compound; symmetry; system; theory; remark; result; experimental value
InGaAlN3; P21; (001) surface, 4.9 Å film; HSE06@PBE; -; computed smallest direct gap 2.425 eV; -
B2 PdAl; Pm-3m; (110) surface, 6.5 Å film; optB88-vdW; doubtful: it includes the strain energy of another functional's geometry; surface energy 1.3 J/m²; -
orthorhombic BCr; -; neutral chromium on the boron site, 24 atoms per supercell; r²SCAN; -; density of states within about 0.4 eV of the Fermi level 0.618 states/eV per atom; -
zinc-blende BP; -; (110) face, 4.8 Å slab; r²SCAN; doubtful: it includes the strain energy of another functional's geometry; surface energy 2.2 J/m²; -
TiMoAl10; P312; Zn substituting for Al (site 4 of 5), 1 in 30; PBE; doubtful; density of states within about 0.4 eV of the Fermi level 0.525 states/eV per atom; -
GeO; -; 2D form; PBEsol; -; mean electron effective mass 0.64 electron masses; -
orthorhombic AlCN3Nb3; Pmm2; -; r²SCAN; -; "lattice constant a 3.049 Å; lattice constant b 4.359 Å; lattice constant c 6.253 Å"; -
L10 FePt; -; (101) face, 4.4 Å slab; PBEsol; -; surface energy 2.1 J/m²; -
cubic AsB; -; (110) face, 10.2 Å slab; LDA; -; computed smallest direct gap 1.569 eV; bulk AsB (F-43m): smallest direct gap = 4.12 eV (298 K, ellipsometry)
rhombohedral BeS4Zn3; R3m; neutral missing zinc atom (site 2 of 3), 32-atom supercell, elemental reference states; r²SCAN; -; formation energy 4.4 eV; -
orthorhombic LaO4Sb; Pbcn; (010) face, 12.9 Å slab; HSE06@PBE; -; ionization potential 6.5 eV; -
monoclinic CaF4Pb; P21/m; (010) face, 3.8 Å slab; PBEsol; -; "mean distance to the nearest neighbour 2.263 Å; distance between the film's outermost nuclei 2.480 Å; shortest distance between two atoms 2.207 Å"; -